DFT results

We ran r²SCAN on HSE06 geometries on the N–La complex (N_O–La_Hf) in monoclinic HfO2 (P2_1/c) (charge -1, spin 1/2, on the O site with 4 Hf at a mean 2.20 Å, about C1 symmetry, nucleus: Hf with 6 O at 2.04 to 2.29 Å and 1 N at 2.22 Å, 2.22 Å from the atom with the most spin) (remark: this charge is never the stable one) and found that its atomic spin population (Voronoi partitioning) is -0.004 electrons. When an O atom (bonded to C) of intact adsorbed tricarbonyl(1,3-cyclohexadiene)ruthenium on clean W(110) (coverage 0.88 per nm²) is calculated with RPBE ΔSCF on r²SCAN+rVV10 geometries (remark: not checked against measurements; partly dissociated, with a bond stretched by over 18%; a charge-transfer final state, so the main line may lie higher), the core-level O 1s binding-energy shift (relative to O bonded to C in gaseous Ru(chd)(CO)3, after adding the adsorbate-free surface's work function) is -1.84 eV. When Fe solute in B2 Ti1 (P6/mmm) (rich limits set by the pure elements or spontaneous vacancies, ignoring other compounds) is calculated with optB86b-vdW on r²SCAN geometries (remark: the same calculation in r2SCAN missed its lab check; may not be converged with the cell's size; this route is in doubt), the equilibrium activation energy for diffusion by the Ti vacancy mechanism, relative to its most stable site (Ti-rich limit) is 10.89 eV and the activation energy for Ti-vacancy-mediated diffusion at equilibrium under B-rich conditions, referenced to the most stable site is 7.02 eV. We ran r²SCAN ΔSCF on r²SCAN+rVV10 geometries on an N atom (bonded to 2 C and Hf) of intact adsorbed Hf(NMe2)4 on hydroxyl-covered MgO(111) bearing 13.1 bridge-bonded OH per nm² (coverage 1.09 per nm²) (remark: its lab check passed, but had no case like this) and found that its binding energy Eb of the nitrogen 1s level with respect to the vacuum level of the surface without adsorbates (calibrated to one measured line) is 400.42 eV. When a surface Ta atom (bonded to 5 N, and to F of the adsorbate; 0.5 Å below the adsorbate-free surface's top heavy atom) beside reacted CH3F (split into CH3 (on Ta) and F (on Ta)) on bare cubic TaN(100), distorted (coverage 0.65 per nm²) is calculated with r²SCAN ΔSCF on r²SCAN+rVV10 geometries (remark: its lab check passed, but had no case like this; the thin slab distorts; the surface is metastable, as it has a lower form; the slab is probably too thin, so it may be 0.4 eV off; its calibration, in a metal, may not carry over; other products may be lower), the Ta 4f7/2 core-level binding energy relative to EF (calibrated against one experimental peak) is 24.45 eV. We ran HISS on Ti at a substitutional site (Ti_C) in diamond (C) (net spin 1 μB at charge +1 and 0 μB at charge 0) (remark: such values missed their lab check) and found that its vertical emission energy for radiative capture of an electron by the defect in charge state +1 is 5.39 eV and its E_abs for hole photoemission to the valence band from q = +1 (vertical) is 0.63 eV. When a surface Ga atom (bonded to H and 3 O; 0.2 Å below the adsorbate-free surface's top heavy atom) beside reacted SiHMe3 (split into C3H9Si (on O) and H (on Ga)) on bare β-Ga2O3(010) (coverage 0.73 per nm²) is calculated with PBEsol ΔSCF on r²SCAN+rVV10 geometries (remark: its lab check passed, but had no case like this; the surface is metastable, as it has a lower form; its calibration, in a metal, may not carry over; other products may be lower), the binding energy Eb of the gallium 2p3/2 level with respect to the vacuum level of the surface without adsorbates (calibrated to one measured line) is 1122.54 eV. We ran ωB97X-D3(BJ) on the gas-phase reaction MoCp2 + SiH(OSiH3)3 → MoH(Si(OSiH3)3)Cp2 (second reactant: a molecular model of a hydride; surface modeled: silica) and found that its Mo Hirshfeld charge (product) is 0.32 e. When Ti migration by the vacancy mechanism in VN (P-6m2) (on V's site, paired with a vacancy of V, rich limits set by the pure elements or spontaneous vacancies, ignoring other compounds) is calculated with r2SCAN (remark: this method missed its lab check; diffusion in real samples may be far faster), the activation energy of diffusion with equilibrium vacancies, V-rich is 6.77 eV and the activation energy of diffusion with equilibrium vacancies, N-rich is 4.06 eV. When an O vacancy near the interface of La-doped HfO2/SiO2 on Si(001) (1.0 Å into the amorphous HfO2 from interface 2, the first interface of SiO2 with HfO2, total charge 0, reaction: the O vacancy + H2 → 2 H on its cations) is calculated with RPBE (remark: one path at one site in one model; not checked against measurements), the ΔEIS vs. neutral site + H2(g) is 0.54 eV, the apparent reaction barrier measured from the isolated neutral site and gaseous H2 is 1.02 eV and the final-state energy relative to the isolated neutral site and gas-phase H2 is 0.02 eV. When the reaction N2H4* → 2 NH2* on Ru(0001) precovered with 1.3 cod per nm² (1.59 nm² cell, cod: 1,5-cyclooctadiene) is calculated with harmonic transition-state theory on r²SCAN+rVV10//rev-vdW-DF2 (remark: the same calculation in rev-vdW-DF2 missed its lab check on clean surfaces' barriers; any barrier to entering the layer is left out), the log10 of the reactive sticking coefficient at 300 °C, neglecting site blocking by the layer is 0.0. When Cl1 Na1 (Fm-3m) (in tension along [111], other stresses relaxed) is calculated with RPBE (remark: the same calculation in r2SCAN missed its lab check; in r2SCAN an instability sets in before the peak), the ideal tensile strength (first maximum of the true stress) is 9.64 GPa. When the gas-phase ligand exchange Pt(CH3)2(cod) + SiH2Cl2 ⟶ PtH(CH3)(cod) + SiHCl2CH3 (cod: 1,5-cyclooctadiene) is calculated with PW6B95-D3(BJ)//ωB97X-D3(BJ) (remark: not checked against measurements; part of the path wasn't followed, so the barrier may be higher), the TS enthalpy at 298 K relative to separated reactants (singlet pathway, step 2 of 2) is 44.8 kJ mol⁻¹. We ran r2SCAN on (La, Ta) co-doped monoclinic ZrO2 (P21/c) with 6.25% La and 6.25% Ta on the cation sites (clamped to the polar phase's (001) plane at -2% biaxial strain, in its own lowest orientation, one quasi-random Zr28La2Ta2O64 cell) (remark: not checked against measurements) and found that its total energy relative to the ferroelectric orthorhombic (Pca2_1) film is -23.2 meV per formula unit. We ran rev-vdW-DF2//r²SCAN+rVV10 on the removal of one surface atom as H2O(g) on HF-exposed hydroxylated m-ZrO2(001) (starting surface 7.5 bridging OH/nm², HF uptake 5.6 per nm²) (1.07 nm² cell) (remark: not checked against measurements; a lower structure may exist; a rebuilt layer, which a real surface needn't reach; an upper bound) and found that its ΔE_removal at the most favorable site found, with any ligands drawn from the surface is 0.96 eV. We ran optB88-vdW//rev-vdW-DF2 on the reaction AlH(CH3)2* → AlH(CH3)* + CH3* on Al-terminated RuAl(100) precovered with 13.0 F per nm² (1.07 nm² cell) (remark: the same calculation in rev-vdW-DF2 missed its lab check on clean surfaces' barriers; the surface itself rearranges; the barrier may be too high, as the path starts above the reactants' lowest state; the saddle has no imaginary mode on a rigid slab; the layer rearranges into a higher form than its reference, and a lower one may exist; the saddle is mainly another motion than the bond's breaking) and found that its Ea from the adsorbed reactant is 1.23 eV.